| compound | case | theory | remark | lg θeq for molecular adsorption at 250 °C, with no reactions considered |
|---|---|---|---|---|
| amorphous SiO2 dried to 1.4 free OH per nm², with strained Si atoms exposed | PCl3 adsorbed, 1.45 nm² cell, gas at 10 Pa | transition-state theory on HSE06-D3(BJ)//r2SCAN+rVV10 | not checked against measurements; one patch of a glass that a learned potential made; the slab has a lower form | -5.9 |